Simulation summary

Calculations on a sheet of ScSb3Te6 with PET-OMAD-S (machine-learned potential) (remark: doubtful: the cell and its end members may not have kept one structure) yield a mixing enthalpy ΔH_mix with respect to Sc2Te3 and Sb2Te3 in the same 2D structure of -2.410 meV/atom.